Computed values

- reaction Ru(chd)(CO)3* → Ru(chd)(CO)2* + CO* on Ru(0001) precovered with 1.3 chd per nm², 1.59 nm² cell, chd: 1,3-cyclohexadiene: harmonic transition-state theory on RPBE//rev-vdW-DF2 (remark: the search may have missed a lower arrangement of the layer; may be too fast, as any rise to the separated fragments isn't counted) log10 of the forward rate constant in s⁻¹ at 200 °C 11.5, log10 of the forward rate constant in s⁻¹ at 300 °C 11.9, log10 of the forward rate constant in s⁻¹ at 400 °C 12.2, base-10 logarithm of the reaction probability per incident gas molecule at 300 °C, if not blocked by the layer -1.6
- the reaction CH3CHCH2* → CH3CHCH* + H* on Mo(110): harmonic transition-state theory on RPBE//rev-vdW-DF2 log10 of the forward rate constant in s⁻¹ at 200 °C 10.0, log10 of the forward rate constant in s⁻¹ at 300 °C 10.6, log10 of the forward rate constant in s⁻¹ at 400 °C 11.0, log10 of the reverse reaction rate per site in s⁻¹ at unit coverages and 300 °C 5.1, log10 of the reactive sticking coefficient at 300 °C -0.8